Calculated properties

the orthorhombic La$_5$N$_4$F (105) surface (Immm) was studied in r2SCAN, where its E$_{surf}$ equals 0.77 J/m^2.
the rhombohedral Sb$_8$Se$_3$ (0001) surface (R$\bar{3}$m) was studied in r2SCAN, where its E$_{surf}$ equals 0.08 J/m^2.
Within r2SCAN, the rhombohedral CaY$_2$O (11$\bar{2}$0) surface (R$\bar{3}$m) is found to have an E$_{surf}$ of 0.72 J/m^2.
Within r2SCAN, the monoclinic Li$_5$GaGe$_2$O$_8$ (013) surface (Pc) (remark: may be polar) is found to have an E$_{surf}$ of 1.11 J/m^2.
the rhombohedral Zr$_2$Nb$_3$Re (10$\bar{1}$1) surface (R$\bar{3}$m) was studied in r2SCAN, where its E$_{surf}$ equals 2.41 J/m^2.
the perovskite LaLuO$_3$ (001) surface was studied in r2SCAN, where its E$_{surf}$ equals 1.30 J/m^2.
The (001) surface of ZrTi2S (Cmcm) was studied in r2SCAN, where its E$_{surf}$ equals 2.00 J/m^2.
The (001) surface of La2AgN (Cmcm) was studied in r2SCAN, where its E$_{surf}$ equals 0.80 J/m^2.